Q: What does DFT (r2SCAN) give for the neutral point defect v(O) in rhombohedral GaInZn3O6 in R3m (in the oxygen-rich limit)?
A: The formation energy is 4.26 eV.

Q: What does DFT (r2SCAN) give for rhombohedral BiY6O12 in R-3?
A: The volume per atom is 13.9 Å3/atom.